Simulation summary

According to ωB97M-V//ωB97X-D3(BJ), the gas-phase dissociative ionization e⁻ + Ta(O)H(OiPr)2 → Ta(O)H(OiPr) + OiPr⁺ (rearranged) + 2 e⁻ (remark: not checked against measurements) has a thermodynamic energy threshold E_thr at 0 K of 10.99 eV.
At the r2SCAN-D4//ωB97X-D3(BJ) level, electron-impact polar dissociation of Cu(OAc) gas to OAc⁻ + Cu⁺ (remark: not checked against measurements) shows a thermodynamic energy threshold E_thr at 0 K of 8.55 eV.
According to B2GP-PLYP-D3(BJ)//ωB97X-D3(BJ), dissociative electron attachment to gas-phase MoOFCl yielding O⁻ and MoFCl (remark: not checked against measurements) has a thermodynamic energy threshold E_thr at 0 K of 5.56 eV.
According to PBE0-D3(BJ)//ωB97X-D3(BJ), the gas-phase dissociative ionization e⁻ + Ir(OMe)3 → Ir(OMe)2⁺ + OCH3 + 2 e⁻ (remark: not checked against measurements) has a thermodynamic energy threshold E_thr at 0 K of 10.05 eV.